Compound  System  Functional  Remark  Result
NH2 on the bare (11-20) face of 4H-SiC  not dissociated, surface concentration 0.93E14 cm-2  RPBE-D3//r2SCAN+rVV10  the same calculation in r2SCAN+rVV10 missed its lab check  Ead (negative values indicate attraction to the surface) -3.19 eV
Ru(Me-amd)2(CO)2 adsorbed on Ru(0001) precovered with 23.9 B per nm²  1.59 nm² cell, Me-amd: N,N'-dimethylacetamidinate  optB88-vdW//rev-vdW-DF2  the same calculation in rev-vdW-DF2 missed its lab check on clean surfaces; the surface itself rearranges; the search may have missed a lower arrangement of the layer  adsorption energy, with more negative values meaning stronger binding -2.93 eV
CH3CH2OH on the (111) face of rhodium precovered by N,N′-dimethylacetamidinate at 2.5 per nm²  1.57 nm² cell, Me-amd: N,N'-dimethylacetamidinate  RPBE//rev-vdW-DF2  the same calculation in rev-vdW-DF2 missed its lab check on clean surfaces  adsorption energy, with more negative values meaning stronger binding 0.32 eV
Zr(NMe2)4 adsorbed on bare GaAs(110)  not dissociated, surface concentration 0.74E14 cm-2  ωB97M-V//r2SCAN+rVV10  the same calculation in r2SCAN+rVV10 missed its lab check  Ead (negative values indicate attraction to the surface) -2.33 eV